First-principles data

At the r2SCAN with HSE06 band edges level, the Nb3W/amorphous HfO2 interface (remark: a learned potential made the glass; doubtful) shows an E_F − E_v at the interface of 4.09 eV.
According to r2SCAN+rVV10 with HSE06 band edges, P6/mmm SrAg5(10-10) on Pm-3m CsPbBr3(100) (remark: this method failed a lab check: a barrier's change between two metals on one substrate) has an E_F − E_v at the interface of 0.900 eV.
According to r2SCAN with HSE06 band edges, the Hf3Ni/amorphous Al2O3 interface (remark: a learned potential made the glass; doubtful) has an E_F − E_v at the interface of 4.69 eV.
According to r2SCAN with hybrid band edges, the amorphous Si0.8Ca0.2O1.8/4H-SiC interface (remark: a learned potential made the glass) has a valence band lineup (semiconductor measured from the insulator) of 2.57 eV.
According to r2SCAN with HSE06 band edges, the W3Al/amorphous SiO2 interface (remark: a learned potential made the glass; doubtful) has an E_F − E_v at the interface of 4.98 eV.
According to r2SCAN with HSE06 band edges, the Au3Cr/amorphous HfO2 interface (remark: a learned potential made the glass; doubtful) has an E_F − E_v at the interface of 3.48 eV.
According to r2SCAN with HSE06 band edges, LuZr on amorphous ZrO2 (remark: a learned potential made the glass; doubtful) has an E_F − E_v at the interface of 4.27 eV.
According to r2SCAN+rVV10 with HSE06 band edges, an orthorhombic Ti3B4(001)/rhombohedral Bi2Se3(0001) stack (remark: this method failed a lab check: a barrier's change between two metals on one substrate) has an E_F − E_v at the interface of 0.773 eV.
According to r2SCAN with hybrid band edges, the amorphous Al0.5Y0.5O1.09N0.27/GaN interface (remark: a learned potential made the glass) has a valence band lineup (semiconductor measured from the insulator) of 0.170 eV.
According to r2SCAN with HSE06 band edges, the Ti3Tc/amorphous HfSiO4 interface (remark: a learned potential made the glass; doubtful) has an E_F − E_v at the interface of 4.79 eV.
At the r2SCAN with HSE06 band edges level, Al3Hf on amorphous HfSiO4 (remark: a learned potential made the glass; doubtful) shows an E_F − E_v at the interface of 4.88 eV.
At the r2SCAN with HSE06 band edges level, the GaNb/amorphous HfO2 interface (remark: a learned potential made the glass; doubtful) shows an E_F − E_v at the interface of 3.81 eV.